Crystal; Symmetry; Theory; Result
Y4C3; I-43d; r²SCAN; nearest neighbours (Y–C) 2.43 Å
BaLaTe4; C2/m; r2SCAN+rVV10; "rms displacement along one axis at 0 K (Ba) 0.042 Å; rms displacement along one axis at 0 K (La) 0.039 Å; rms displacement along one axis at 0 K (Te) 0.043 Å"